First-principles data

Task: estimate the MACE-MPA-0 (machine-learned potential) result for V3PdCd8 (P4/mmm) (remark: not the ground state).
Answer: volume 19.2 Å3/atom